- a-Si3N4 with 4.3 NH2/nm² and 4.3 NH/nm², reaction [C4H7O2]* + Ru(EtCp)2 → EtCp* + [C4H7O2]Ru(EtCp) (Ru(EtCp)2 = bis(ethylcyclopentadienyl)ruthenium) at a full inhibitor layer of butanoic acid (bound by nPrCOOH + NH2* → C4H7O2* + NH3; 4.3 per nm²), less one molecule per cell,, 1.16 nm² supercell, gas pressure 10 Pa: transition-state theory on HSE06-D3(BJ)//r2SCAN+rVV10 (remark: not checked against measurements; from a constrained structure, not a true saddle; its edge-sharing tetrahedra may be unusually reactive; one patch of a glass that a learned potential made; the slab has a lower form; with estimated vibrations) log10 of the rate constant of the reaction from the adsorbed state in s⁻¹ (250 °C) -40.7
- amorphous Al2O3 with 7.2 OH per nm², reaction O-H* + MoCl5 → O-MoCl4* + HCl at a full inhibitor layer of methanethiol (bound by MeSH + OH* → CH3S* + H2O; 4.5 per nm²), less one molecule per cell,, 1.11 nm² cell, gas at 10 Pa: transition-state theory on optB88-vdW//r2SCAN+rVV10 (remark: not checked against measurements; an unconfirmed saddle; one patch of a glass that a learned potential made; the slab has a lower form; with estimated vibrations) log10 of the rate constant of the reaction from the adsorbed state in s⁻¹ (400 °C) -2.5
- amorphous SiO2 with 4.1 OH/nm², reaction O-H* + RuO4 → O-RuO3(OH)* at a full inhibitor layer of 1,2,4-triazole (bound by triazole + OH* → C2H2N3* + H2O; 3.4 per nm²), less one molecule per cell,, 1.45 nm² supercell, gas pressure 10 Pa: transition-state theory on rev-vdW-DF2//r2SCAN+rVV10 (remark: not checked against measurements; one patch of a glass that a learned potential made; the slab has a lower form; with estimated vibrations) log10 of the rate constant of the reaction from the adsorbed state in s⁻¹ (250 °C) -0.3
- clean ruthenium (0001) surface, reaction Hf(NEtMe)4 → Hf(NEtMe)3* + NEtMe* (Hf(NEtMe)4 = tetrakis(ethylmethylamido)hafnium) at a full inhibitor layer of acetylacetone (enol) (bound by Hacac → C5H7O2* + ½ H2; 2.5 per nm²), 1.57 nm² supercell, gas pressure 10 Pa: transition-state theory on optB88-vdW//r2SCAN+rVV10 (remark: not checked against measurements; the inhibitors move aside, over an unknown barrier; with estimated vibrations) log10 of the rate constant of the reaction from the adsorbed state in s⁻¹ (250 °C) -9.2
- Si(100)-(2×1), with one OH and one H on each dimer, and every OH on the same side of the row, reaction Si-H* + aniline → Si-NHPh* + H2, 1.18 nm² cell, gas at 10 Pa: transition-state theory on optB88-vdW//r2SCAN+rVV10 (remark: r2SCAN+rVV10 missed its lab check on sticking probabilities; with estimated vibrations) log10 of the rate constant of the reaction from the adsorbed state in s⁻¹ (250 °C) -3.9
- clean molybdenum (110) surface, reaction [C5H14NSi]* + HfCl4 → Cl* + [C5H14NSi]HfCl3* at a full inhibitor layer of (dimethylamino)trimethylsilane (bound by SiMe3(NMe2) → SiC5H14N* + ½ H2; 2.0 per nm²), 1.54 nm² supercell, gas pressure 10 Pa: transition-state theory on rev-vdW-DF2//r2SCAN+rVV10 (remark: not checked against measurements; with estimated vibrations) log10 of the rate constant of the reaction from the adsorbed state in s⁻¹ (250 °C) 3.5
- TiN (100), bare, reaction [C6H5N]H* + WF6 → [C6H5N]WF5* + HF at a full inhibitor layer of aniline (bound by aniline → C6H6N* + ½ H2; 4.5 per nm²), less one molecule per cell,, 1.78 nm² supercell, gas pressure 10 Pa: transition-state theory on rev-vdW-DF2//r2SCAN+rVV10 (remark: not checked against measurements; from a constrained structure, not a true saddle; the adsorbed precursor is ionized, so this holds only at about one per cell; the top may be a constrained point on the way into the layer; with estimated vibrations) log10 of the rate constant of the reaction from the adsorbed state in s⁻¹ (400 °C) 7.7
- bare Cu(111), reaction Hf(NMe2)4 → Hf(NMe2)3* + NMe2* (Hf(NMe2)4 = tetrakis(dimethylamido)hafnium) at a full inhibitor layer of pyrrole (bound by pyrrole → C4H4N* + ½ H2; 4.0 per nm²), 1.48 nm² cell, gas at 10 Pa: transition-state theory on optB88-vdW//r2SCAN+rVV10 (remark: not checked against measurements; the inhibitors move aside, over an unknown barrier; with estimated vibrations) log10 of the rate constant of the reaction from the adsorbed state in s⁻¹ (250 °C) 1.9